Calculated properties

(0001)-oriented trigonal NiSiTeO6 surface in P312
functional: r²SCAN
ΔE_ads of OH: 0.90 eV